formula  symmetry  system  theory  remark  result
an isolated pair of neutral Ne and Se atoms  -  lowest electronic state found, head-on collision, by centre-of-mass energy  scalar-relativistic MP2  not checked against measurements  minimum internuclear distance at a collision energy of 1 eV 2.151 angstrom; minimum internuclear distance at a collision energy of 3 eV 1.762 angstrom; minimum internuclear distance at a collision energy of 10 eV 1.372 angstrom; minimum internuclear distance at a collision energy of 30 eV 1.114 angstrom; minimum internuclear distance at a collision energy of 100 eV 0.869 angstrom; minimum internuclear distance at a collision energy of 300 eV 0.660 angstrom
wurtzite zinc monoxide  #186  C diffusing interstitially, path: the lowest for long-range travel within one plane, charge +2  PBEsol  not checked against measurements  diffusion barrier 1.02 eV
surface reaction Ti(CH3CH(CH3)O)(NH2)(ads) + H(ads) → Ti(NH2)(ads) + CH3CH(CH3)OH(ads) on N/Ti-terminated TiN(100)  -  -  harmonic transition-state theory on r2SCAN+rVV10//rev-vdW-DF2  the same calculation in rev-vdW-DF2 missed its lab check on barriers  log10 of the forward rate coefficient in s⁻¹ per surface site at 200 °C, for unit coverages of the reactants -15.3; log10 of the forward rate coefficient in s⁻¹ per surface site at 300 °C, for unit coverages of the reactants -10.3; log10 of the forward rate coefficient in s⁻¹ per surface site at 400 °C, for unit coverages of the reactants -6.8; log10(k_rev/s⁻¹) at 300 °C, per site at unit coverages 9.6
near-interface regular Zr–O bond, a-ZrO2 on a-SiO2  -  2.1 Å into the amorphous ZrO2 from interface 1, total charge 0, reaction: Zr-O + H2 → Zr-H + H-O  HISS + transition-state theory with a kT/h prefactor  one path at one site in one model; not checked against measurements  common logarithm of the forward rate coefficient in s⁻¹, with zero-point correction, at 125 °C -16.7; common logarithm of the forward rate coefficient in s⁻¹, with zero-point correction, at 400 °C -4.4; base-10 logarithm of the reverse rate constant (s⁻¹) including zero-point energy at 125 °C 9.7; base-10 logarithm of the reverse rate constant (s⁻¹) including zero-point energy at 400 °C 11.2
F-terminated amorphous HfO2 (6.7 F nm⁻²)  -  reaction aniline → NHPh* + H* (by N-H scission), lateral cell area 1.19 nm², under 10 Pa of gas  transition-state theory on HSE06-D3(BJ)//r2SCAN+rVV10  r2SCAN+rVV10 missed its lab check on sticking probabilities; includes a rearrangement of the surface; one patch of a glass that a learned potential made; the slab has a lower form; with estimated vibrations  activation energy of the reaction from the adsorbed state, from the local Arrhenius slope at 250 °C 1.26 eV; log10(k/s⁻¹) from the adsorbed state at 250 °C 0.4; log10 of the site-normalised forward rate (s⁻¹) at 250 °C, reverse step neglected 0.4
amorphous Si3N4 with 4.3×10¹⁴ cm⁻² NH2 and 4.3×10¹⁴ cm⁻² NH  -  reaction Mo(CO)6 → Mo(CO)5* + CO at a full inhibitor layer of benzotriazole (bound by benzotriazole + NH2* → C6H4N3* + NH3; 3.4 per nm²), lateral cell area 1.16 nm², under 10 Pa of gas  transition-state theory on optB88-vdW//r2SCAN+rVV10  not checked against measurements; a higher saddle may lie on the way; from a constrained structure, not a true saddle; its edge-sharing tetrahedra may be unusually reactive; one patch of a glass that a learned potential made; the constraint may raise the top; the slab has a lower form; with estimated vibrations  log10 of the site-normalized net reaction rate in s⁻¹ at 150 °C, with competing channels neglected -32.2; log10 of the site-normalized net reaction rate in s⁻¹ at 250 °C, with competing channels neglected -26.1; log10 of the site-normalized net reaction rate in s⁻¹ at 350 °C, with competing channels neglected -22.0
gaseous ScCl3(AsH3)  -  name: (arsine)trichloroscandium  CCSD(T)//ωB97X-D3(BJ)  not checked against measurements  vertical ionization potential 11.18 eV; adiabatic ionization energy (AIE) 10.03 eV; vertical electron affinity 0.23 eV; adiabatic electron affinity 0.98 eV; anion vertical detachment energy 1.55 eV
amorphous Al2O3 surface bearing 7.2 OH groups per nm²  -  reaction O-H* + Mo(MeCp)(CO)2(NO) → O-Mo(CO)2(NO)* + MeCpH (Mo(MeCp)(CO)2(NO) = dicarbonyl(methylcyclopentadienyl)(nitrosyl)molybdenum) at a full inhibitor layer of aniline (bound by aniline + OH* → C6H6N* + H2O; 4.5 per nm²), 1.11 nm² supercell  ωB97M-V//r2SCAN+rVV10  not checked against measurements; from a constrained structure, not a true saddle; one patch of a glass that a learned potential made; the slab has a lower form  ETS relative to the separated reactants 6.83 eV; activation barrier relative to the adsorbed state 7.50 eV; inhibitor-induced shift in transition-state energy (inhibited minus uninhibited surface, each at its best site) 6.21 eV
In-Ga-Zn oxide (amorphous, 10:1:1 metal atomic ratio)  -  O atom (neighbours Ga at 1.88 Å (which has 5 O), In at 2.18 Å (5 O), In at 2.31 Å (7 O); 2.91 Å from the defect) at an O vacancy holding two H (charge 0; as two H on metals; the missing O was bonded to 3 In and 1 Zn; nearest metals In at 2.1 Å, In at 2.2 Å, Zn at 2.3 Å, In at 3.1 Å and In at 3.2 Å)  LAK on r2SCAN geometries  such values missed their lab check; a learned potential made the glass  ¹⁷O quadrupole coupling constant (C_Q) 3.66 MHz; asymmetry parameter of the nuclear quadrupole interaction 0.24
a (001) superlattice of rock-salt MgO and BeO  -  3 and 1 cation planes in turn, stress-free, space group P21, pseudocubic axes a ≤ b  PBEsol on r2SCAN+rVV10 geometries  not checked against measurements; functionals give different space groups  mean Born dynamical charge of magnesium in the a direction 1.98 e; bb component of the Born effective charge tensor averaged over Mg sites 1.98 e; average Born effective charge of Mg along the c axis 1.94 e; mean Born dynamical charge of beryllium in the a direction 1.65 e; bb component of the Born effective charge tensor averaged over Be sites 1.89 e; average Born effective charge of Be along the c axis 2.14 e
In-Ga-Zn oxide (amorphous, 3:1:1 metal atomic ratio)  -  In atom (bonded to 5 O at 2.09 to 2.24 Å), pristine structure from quench run 2  HSE06 on r2SCAN geometries  such values missed their lab check, which had only other elements; a learned potential made the glass  indium-115 quadrupolar coupling C_Q 281 MHz
single molybdenum atom on the (0001) face of hafnium  -  -  r2SCAN+rVV10  this method missed its lab check on barriers; functionals disagree on its spin; the slab's magnetism may be an artefact  hopping diffusion barrier E_hop along the lowest-barrier direction 0.069 eV
gaseous Mo(C4H6)(CO)2⁺  -  doublet, cation of: (butadiene)dicarbonylmolybdenum  ωB97X-D3(BJ)  a ground state's spin is unsure  shortest centre–ligand Mo–C bond distance 1.981 angstrom; maximum Mo–C distance (central atom to ligand) 2.274 angstrom; C-Mo-C bond angle 93 degrees; smallest C-Mo-C4H6 angle 97 degrees; largest C-Mo-C4H6 angle 130 degrees
dissociative attachment process e + FSO3H → H + OSFO2⁻ in the gas phase  -  parent molecule: fluorosulfonic acid  CCSD(T)//ωB97X-D3(BJ)  not checked against measurements  Eth (thermochemical, 0 K) -0.55 eV
interstitial H near the interface of SiO2 on Si(001) under 1.5% biaxial tension  -  8.2 Å into the Si from interface 1, bonded to 2 Si at charge +1, bonded to 1 Si at charge -1  HISS  one site in one model; shallow levels aren't counted  stable defect charge at EF − EV = 0, with EV that of Si 1 e; equilibrium defect charge for the Fermi level at EC of Si -1 e
amorphous InGaZnO4  -  O atom (bonded to 3 In and 1 Ga; 2.77 Å from the defect) at an O vacancy holding one H (charge +1; as H on metal; the missing O was bonded to 2 Ga and 1 Zn; nearest metals Ga at 1.9 Å, Zn at 2.4 Å, Ga at 2.9 Å, Ga at 3.0 Å and In at 3.5 Å)  r2SCAN  such values missed their lab check; a learned potential made the glass  ¹⁷O quadrupole coupling constant (C_Q) -2.63 MHz; asymmetry parameter of the nuclear quadrupole interaction 0.81